First-principles data

PdSi (palladium monosilicide) in P4/nmm, no. 129 by DFT (r2SCAN) → shear elastic modulus 60 GPa, Young's modulus 162 GPa
ThGe in Fm-3m, no. 225 by r2SCAN+rVV10 → shear elastic modulus 49 GPa, Young's modulus 125 GPa
Ag8Cu8Zn7ZrSn8Se32 in I-4 by r2SCAN+rVV10 → shear elastic modulus 17 GPa, Young's modulus 48 GPa
Ti3Tc2Al in P-3m1, no. 164 by DFT (r2SCAN) → shear elastic modulus 79 GPa, Young's modulus 206 GPa
PtPbBi in P2/m by DFT (r2SCAN) → shear elastic modulus 20 GPa, Young's modulus 56 GPa
ZnRu2O6 in P321, no. 150 by DFT (r2SCAN) → shear elastic modulus 110 GPa, Young's modulus 285 GPa
Ca3Mo2O7 in Cc, no. 9 by r2SCAN+U → shear elastic modulus 68 GPa, Young's modulus 177 GPa
delta-dinickel silicide by DFT (LDA) → shear elastic modulus 73 GPa, Young's modulus 199 GPa [expt.: Young's modulus 160.88 GPa]
BaSrInSbO6 in F-43m by r2SCAN+rVV10 → shear elastic modulus 91 GPa, Young's modulus 229 GPa
Rb8Ta6O19 in R-3 by DFT (r2SCAN) → shear elastic modulus 7 GPa, Young's modulus 19 GPa
Sc5ZrN6 in C2/m, no. 12 by DFT (r2SCAN) → shear elastic modulus 173 GPa, Young's modulus 412 GPa
quaternary Heusler VFeCoAl in F-43m, no. 216 by DFT (r2SCAN) → shear elastic modulus 125 GPa, Young's modulus 304 GPa
Cu8As in I4/mmm, no. 139 by DFT (r2SCAN) → shear elastic modulus 45 GPa, Young's modulus 124 GPa
MgSc5N6 in C2/m, no. 12 by DFT (r2SCAN) → shear elastic modulus 137 GPa, Young's modulus 334 GPa
YbRe3O12 in P63/m by DFT (r2SCAN) → shear elastic modulus 9 GPa, Young's modulus 25 GPa
defect chalcopyrite ZnGa2Te4 in I-4 by DFT (r2SCAN) → shear elastic modulus 22 GPa, Young's modulus 55 GPa
CeCr2Al20 in Fd-3m by DFT (r2SCAN) → shear elastic modulus 67 GPa, Young's modulus 161 GPa
InZr4N3 in P63/mmc, no. 194 by DFT (r2SCAN) → shear elastic modulus 113 GPa, Young's modulus 281 GPa
DyCu2Ge2 in I4/mmm by DFT (r2SCAN) → shear elastic modulus 62 GPa, Young's modulus 157 GPa
Cs3Mo2N5 in I41, no. 80 by DFT (r2SCAN) → shear elastic modulus 15 GPa, Young's modulus 39 GPa
SrCdSi2P4 in I-4, no. 82 by DFT (r2SCAN) → shear elastic modulus 23 GPa, Young's modulus 61 GPa
ScB4 in P4/mbm, no. 127 by r2SCAN+rVV10 → shear elastic modulus 107 GPa, Young's modulus 269 GPa
CsPO2NH in R-3, no. 148 by DFT (r2SCAN) → shear elastic modulus 13 GPa, Young's modulus 35 GPa
Ba4InSbO8 in Cmmm, no. 65 by DFT (PBEsol) → shear elastic modulus 50 GPa, Young's modulus 129 GPa